Computed values

When Al15ZrW8O48 (space group P1) is calculated with HSE, the computed band gap is 0.98 eV.

When ordered Sr0.75Ca0.25O (space group Cmmm) is calculated with r²SCAN, the computed band gap is 3.78 eV.